Computed values

[rev-vdW-DF2] trigonal Ge2SbScTe5 (P3m1, no. 156) (remark: doubtful): me* = 0.53 m0
[PBE+D3(BJ)] trigonal SnPtS2Se2 (P-3m1, no. 164) (remark: doubtful: the gap is so narrow that the bands may be inverted): me* = 0.32 m0
[GFN1-xTB (tight binding)] W2SSe3 (P3m1), -1.5% uniaxial strain along [1-100] (remark: doubtful): me* = 0.58 m0
[DFT-PBE] tetragonal BaCaTi2O6 (P4mm, no. 99), +3% biaxial strain in the (001) plane, other dimensions held (remark: doubtful): me* = 0.79 m0
[DFT (LDA)] monoclinic B6P5N (Cm, no. 8) (remark: doubtful): me* = 0.35 m0
[DFT-PBE] SnSi3C4 (Amm2), +0.8% uniaxial strain along [100]: me* = 0.30 m0
[DFT (LDA)] tetragonal ordered Cd0.5Zn0.5Te (P-4m2, no. 115), -3% biaxial strain in the (001) plane: me* = 0.05 m0
[PBE+D3(BJ)] BiSbTe3, sheet, +1.5% biaxial strain in its plane: me* = 0.09 m0
[DFT-r2SCAN] rhombohedral InGaZnO4 (R3m, no. 160), +0.75% biaxial strain in the (0001) plane: me* = 0.22 m0 [experimental value: unstrained InGaZnO4 (amorphous): electron mass = 0.34 m_e]
[PBEsol+U] NaCrSe2 (R-3m): me* = 0.33 m0
[DFT-r2SCAN] Na2LaYO4 (C2/m), -1% uniaxial strain along [100] (remark: doubtful): me* = 1.10 m0
[MS2] InGaSSe, isolated sheet: me* = 0.22 m0
[mBJ] trigonal InAsO4 (P3_121, no. 152): me* = 0.52 m0
[DFT-PBEsol] cubic BaZrO3 (Pm-3m, no. 221), -1.2% uniaxial strain along [111]: me* = 0.47 m0
[DFT-PBEsol] rhombohedral AlInGa2O6 (R3, no. 146): me* = 0.24 m0
[DFT-PBEsol] ferroelectric LiTaO3 (R3c), +1.5% uniaxial strain along [11-20]: me* = 0.89 m0